Q: What does ωB97M-V/C-PCM//B3LYP-D4 give for the reaction of the OH⁻ anion with In(OH)2(H2O)–PH2 (model compound for InP) that cleaves the In–P linkage in water (1 further explicit water, etchant at 1 mol/L, an alternative to the lowest path found, hydrolysis) (remark: this method missed its lab check; the vibrations don't confirm a saddle; the metal has fewer neighbors than in many solids, so may react far more easily than its film; the metal may hold too few waters; with so few waters the barrier may be far off; ωB97M-V's barriers on metals are below measured ones)?
A: The ΔG‡(25 °C, largest rise from reactants or any earlier minimum) is 133.7 kJ/mol.

Task: estimate the r²SCAN-D4/SMD//B3LYP-D4 result for the wet-etch step in which aqueous HF2⁻ breaks the Si-H bond of the silicon model cluster SiH(SiH3)(OH)-H (3 additional explicit H₂O, etchant at 1 mol L⁻¹, associative reaction path) (remark: this method missed its lab check).
Answer: ΔG‡(25 °C, largest rise from reactants or any earlier minimum) 48.1 kJ/mol and log10 of the per-bond transition state theory rate in s⁻¹ at 25 °C in 1 M etchant 4.4

Q: What does r²SCAN-D4/SMD//B3LYP-D4 give for the cleavage of the Si–N bond of the silicon nitride cluster model Si(NH2)3-NH2 by HF in aqueous solution (with 6 extra explicit water molecules and 1 M etchant, via an associative route other than the lowest route identified) (remark: this method missed its lab check; ωB97M-V's Si-N barriers are far below those from measured etch rates)?
A: The ΔG‡(25 °C, largest rise from reactants or any earlier minimum) is 32.0 kJ/mol.

Q: What does ωB97M-V/SMD//B3LYP-D4 give for the reaction of H3PO4 with Ga(OH)F(H2O)–OGa(OH)2(H2O) (model compound for Ga2O3) that cleaves the Ga–O linkage in aqueous solution (pathway with the entering group first bound to the metal, at 1 M etchant with 3 more explicit waters) (remark: this method missed its lab check; the metal has fewer neighbors than in many solids, so may react far more easily than its film; the metal may hold too few waters; ωB97M-V's barriers on metals are below measured ones; forms with a further bridge, which can be much lower, were left out)?
A: The ΔG‡(25 °C, largest rise from reactants or any earlier minimum) is 57.3 kJ/mol and the log10 of the per-bond transition state theory rate in s⁻¹ at 25 °C in 1 M etchant is 2.7.

Task: estimate the ωB97M-V/SMD//B3LYP-D4 result for acid hydrolysis of the Si–N bond of Si(NH2)2-NH in the Si(NH2)2NH(SiH2NH)3 ring (silicon nitride cluster model) with H3O⁺ in aqueous solution (explicit solvation by 3 further H2O, 1 mol/L etchant, second pathway other than the lowest identified, proceeding associatively) (remark: this method missed its lab check; ωB97M-V's Si-N barriers are far below those from measured etch rates).
Answer: ΔG‡(25 °C, largest rise from reactants or any earlier minimum) 72.2 kJ/mol

Task: estimate the ωB97M-V/C-PCM//B3LYP-D4 result for the aqueous oxidation of the Ge-H bond of Ge(GeH3)(OH)2-H (a cluster model of germanium) by H2O2 (3 further explicit waters, etchant at 1 mol/L, multistep oxidation) (remark: this method missed its lab check; ωB97M-V's barriers for Ge and SiGe are far above those from measured etch rates).
Answer: ΔG‡(25 °C, largest rise from reactants or any earlier minimum) 142.1 kJ/mol and log10 of the per-bond transition state theory rate in s⁻¹ at 25 °C in 1 M etchant -12.1

Task: estimate the r²SCAN-D4/SMD//B3LYP-D4 result for the aqueous cleavage of the Sc-O bond of Sc(OH)2(H2O)-OSi(OH)3 (a cluster model of a silicate of Sc) by HCl (3 further explicit waters, etchant at 1 mol/L, its parts already together, a path on which the metal first binds the new group) (remark: this method missed its lab check; the metal has fewer neighbors than in many solids, so may react far more easily than its film; the metal may hold too few waters; ωB97M-V's barriers on metals are below measured ones; forms with a further bridge, which can be much lower, were left out).
Answer: ΔG‡(25 °C, largest rise from reactants or any earlier minimum) 50.9 kJ/mol and lg(k/s⁻¹) per bond from Eyring theory at 25 °C and c(preassociated etchant) = 1 mol/L 3.9

Q: What does ωB97M-V/C-PCM//B3LYP-D4 give for the reaction of NH3 with Si(OSiH3)3–OH (model compound for SiO2) that cleaves the Si–O linkage in aqueous solution (with 3 extra explicit water molecules and 1 M etchant, via an associative route other than the lowest route identified) (remark: this method missed its lab check)?
A: The ΔG‡(25 °C, largest rise from reactants or any earlier minimum) is 142.7 kJ/mol.

Task: estimate the ωB97M-V/C-PCM//B3LYP-D4 result for aqueous-phase rupture of the Si–O linkage by the OH⁻ ion in a silylated oxide or low-permittivity film modeled as the cluster Si(CH2Cl)(CH3)2-OSiH3 (3 additional explicit H₂O, etchant at 1 mol L⁻¹, associative reaction path) (remark: this method missed its lab check).
Answer: ΔG‡(25 °C, largest rise from reactants or any earlier minimum) 60.8 kJ/mol and log10 of the per-bond transition state theory rate in s⁻¹ at 25 °C in 1 M etchant 2.1

Q: What does DLPNO-CCSD(T)/CBS//B3LYP-D4 plus ωB97M-V/SMD solvation give for Si-Si bond cleavage in SiH2(SiH3)-SiH3 (a cluster model of silicon) by HF in aqueous solution (4 extra explicit H2O, [etchant] = 1 M, direct route, no adduct) (remark: this method missed its lab check)?
A: The ΔG‡(25 °C, largest rise from reactants or any earlier minimum) is 122.0 kJ/mol and the log10 of the per-bond transition state theory rate in s⁻¹ at 25 °C in 1 M etchant is -8.6.

Task: estimate the LC-ωPBE-D3(BJ)/SMD//B3LYP-D4 result for the aqueous cleavage of the Si-Si bond of SiH2(NH2)-SiH3 (a cluster model of silicon-rich nitride) by water (alternative associative route rather than the lowest found, in neat water with 3 additional explicit waters) (remark: this method missed its lab check).
Answer: ΔG‡(25 °C, largest rise from reactants or any earlier minimum) 90.1 kJ/mol

Q: What does LC-ωPBE-D3(BJ)/SMD//B3LYP-D4 give for the aqueous oxidation of the Si-Si bond of SiH(OSiH3)2-SiH3 (a cluster model of silicon's native oxide) by H2O2 with F⁻ (+3 explicit H2O, [preassociated etchant] = 1 M, stepwise oxidation) (remark: this method missed its lab check)?
A: The ΔG‡(25 °C, largest rise from reactants or any earlier minimum) is 98.5 kJ/mol and the lg(k/s⁻¹) per bond from Eyring theory at 25 °C and c(preassociated etchant) = 1 mol/L is -4.5.

Task: estimate the PBE0-D3(BJ)/SMD//B3LYP-D4 result for hydrolytic cleavage of the titanium–oxygen bond of the TiO2 model compound TiF3-OTi(OH)3 by H2O in an aqueous medium (hydrolytic cleavage in neat water with 3 additional explicit waters) (remark: this method missed its lab check; the metal has fewer neighbors than in many solids, so may react far more easily than its film; the metal may hold too few waters; ωB97M-V's barriers on metals are below measured ones; forms with a further bridge, which can be much lower, were left out).
Answer: ΔG‡(25 °C, largest rise from reactants or any earlier minimum) 46.1 kJ/mol and log10(k_Eyring/s⁻¹) per bond at 25 °C in pure water 4.7

Task: estimate the r²SCAN-D4/SMD//B3LYP-D4 result for Si–Si bond oxidation by ClO⁻ in water at a Si(OH)2-Si edge site of the H-capped Si10 cage cluster modeling Si(100) (extra explicit H2O: 3, etchant: 1 mol/L, mechanism: one-step oxidation) (remark: this method missed its lab check; only the oxidant's O transfer was searched, and its Cl transfer may be much faster).
Answer: ΔG‡(25 °C, largest rise from reactants or any earlier minimum) 27.9 kJ/mol and log10 of the per-bond transition state theory rate in s⁻¹ at 25 °C in 1 M etchant 7.9

Task: estimate the ωB97M-V/C-PCM//B3LYP-D4 result for Ge-Ge scission by HF2⁻(aq) (Ge model cluster: GeH2(GeH3)-GeH3) (no extra explicit waters, [etchant] = 1 mol/L, direct path with no adduct formed) (remark: this method missed its lab check; with so few waters the barrier may be far off; ωB97M-V's barriers for Ge and SiGe are far above those from measured etch rates).
Answer: ΔG‡(25 °C, largest rise from reactants or any earlier minimum) 130.2 kJ/mol and log10 of the per-bond transition state theory rate in s⁻¹ at 25 °C in 1 M etchant -10.0

Task: estimate the ωB97M-V/SMD//B3LYP-D4 result for the reaction of H3PO4 with GaCl2(H2O)–OGa(OH)2(H2O) (model compound for Ga2O3) that cleaves the Ga–O linkage in aqueous solution (pathway with the entering group first bound to the metal, at 1 M etchant with 3 more explicit waters) (remark: this method missed its lab check; a structure keeps a stray imaginary mode; the metal has fewer neighbors than in many solids, so may react far more easily than its film; the metal may hold too few waters; ωB97M-V's barriers on metals are below measured ones; forms with a further bridge, which can be much lower, were left out).
Answer: ΔG‡(25 °C, largest rise from reactants or any earlier minimum) 34.8 kJ/mol and log10 of the per-bond transition state theory rate in s⁻¹ at 25 °C in 1 M etchant 6.7

Q: What does ωB97M-V/C-PCM//B3LYP-D4 give for the aqueous cleavage of the Si-N bond of Si(CH3)2(NH2)-NHSiH3 (a cluster model of SiCN) by HF with HCl (3 further explicit waters, etchant at 1 mol/L, its parts already together, associative path) (remark: this method missed its lab check; ωB97M-V's Si-N barriers are far below those from measured etch rates)?
A: The ΔG‡(25 °C, largest rise from reactants or any earlier minimum) is 37.6 kJ/mol and the lg(k/s⁻¹) per bond from Eyring theory at 25 °C and c(preassociated etchant) = 1 mol/L is 6.2.

Task: estimate the PBE0-D3(BJ)/SMD//B3LYP-D4 result for the reaction of the H2PO4⁻ anion with MoO2(OH)–OMoO2OH (model compound for MoO3) that cleaves the Mo–O linkage in water (with 3 more explicit water molecules and 1 mol dm⁻³ etchant, entering group attaches to the metal first, not the most favourable route found) (remark: this method missed its lab check; the vibrations don't confirm a saddle; the metal has fewer neighbors than in many solids, so may react far more easily than its film; the metal may hold too few waters; ωB97M-V's barriers on metals are below measured ones; forms with a further bridge, which can be much lower, were left out).
Answer: ΔG‡(25 °C, largest rise from reactants or any earlier minimum) 28.1 kJ/mol

Task: estimate the LC-ωPBE-D3(BJ)/SMD//B3LYP-D4 result for F⁻-mediated splitting of SiF3-OSiH3 (SiO2 model cluster) at its Si–O bond under aqueous conditions (2 additional explicit H₂O, etchant at 1 mol L⁻¹, associative reaction path) (remark: this method missed its lab check).
Answer: ΔG‡(25 °C, largest rise from reactants or any earlier minimum) 43.8 kJ/mol and log10 of the per-bond transition state theory rate in s⁻¹ at 25 °C in 1 M etchant 5.1

Task: estimate the ωB97M-V/SMD//B3LYP-D4 result for the aqueous cleavage of the Zn-S bond of Zn(OH)(H2O)2-SH (a cluster model of ZnS) by OH⁻ (3 further explicit waters, etchant at 1 mol/L, hydrolysis) (remark: this method missed its lab check; the metal has fewer neighbors than in many solids, so may react far more easily than its film; the metal may hold too few waters; ωB97M-V's barriers on metals are below measured ones).
Answer: ΔG‡(25 °C, largest rise from reactants or any earlier minimum) 58.9 kJ/mol and log10 of the per-bond transition state theory rate in s⁻¹ at 25 °C in 1 M etchant 2.5

Task: estimate the DLPNO-CCSD(T)/CBS//B3LYP-D4 plus ωB97M-V/SMD solvation result for the aqueous oxidation of the Si-Si bond of SiH(SiH3)F-SiH3 (a cluster model of silicon) by HO2⁻ (3 further explicit waters, etchant at 1 mol/L, multistep oxidation) (remark: this method missed its lab check; another of the molecules may react from a side branch more easily).
Answer: ΔG‡(25 °C, largest rise from reactants or any earlier minimum) 26.5 kJ/mol and log10 of the per-bond transition state theory rate in s⁻¹ at 25 °C in 1 M etchant 8.1

Task: estimate the PBE0-D3(BJ)/SMD//B3LYP-D4 result for the aqueous cleavage of the Ge-Ge bond of Ge(GeH3)2(OH)-GeH3 (a cluster model of germanium) by water (helped by H3PO4) (3 further explicit waters, etchant at 1 mol/L, an alternative to the lowest path found, direct path with no adduct) (remark: this method missed its lab check; ωB97M-V's barriers for Ge and SiGe are far above those from measured etch rates).
Answer: ΔG‡(25 °C, largest rise from reactants or any earlier minimum) 142.7 kJ/mol

Q: What does ωB97M-V/C-PCM//B3LYP-D4 give for the aqueous cleavage of the Si-N bond of Si(OSi(OH)3)(OH)2-NHSiH3 (a cluster model of nitride with silica on it) by H2PO4⁻ (3 additional explicit H₂O, etchant at 1 mol L⁻¹, associative reaction path) (remark: this method missed its lab check; ωB97M-V's Si-N barriers are far below those from measured etch rates)?
A: The ΔG‡(25 °C, largest rise from reactants or any earlier minimum) is 56.2 kJ/mol and the log10 of the per-bond transition state theory rate in s⁻¹ at 25 °C in 1 M etchant is 3.0.

Q: What does r²SCAN-D4/SMD//B3LYP-D4 give for the aqueous acid etch step on an oxidized Hf nitride surface (cluster HfF3-NH2, Hf-N bond hydrolyzed with H3O⁺) (3 additional explicit water molecules, 1 M etchant, hydrolysis) (remark: this method missed its lab check; the metal has fewer neighbors than in many solids, so may react far more easily than its film; the metal may hold too few waters; ωB97M-V's barriers on metals are below measured ones)?
A: The ΔG‡(25 °C, largest rise from reactants or any earlier minimum) is 45.4 kJ/mol and the log10 of the per-bond transition state theory rate in s⁻¹ at 25 °C in 1 M etchant is 4.8.